Simulation summary

According to the Wannier-Mott model (on r2SCAN's masses and permittivity), trigonal Bi2S3Se2Sn2 (P-3m1) (remark: by the Wannier-Mott model) has a computed Eb of the optical-gap exciton of 0.00 eV.
At the the Wannier-Mott model (on r2SCAN's masses and permittivity) level, YH2Cl (R-3m) shows a computed Eb of the optical-gap exciton of 0.12 eV.
At the the Wannier-Mott model (r2SCAN, capped by the Bethe-Salpeter equation) level, orthorhombic Br2CdSeSn (Cmcm) shows a computed Eb of the optical-gap exciton of 0.26 eV.
At the the Wannier-Mott model (on r2SCAN's masses and permittivity) level, monoclinic As3HSi5 (C2/m) (remark: by the Wannier-Mott model) shows a computed Eb of the optical-gap exciton of 0.04 eV.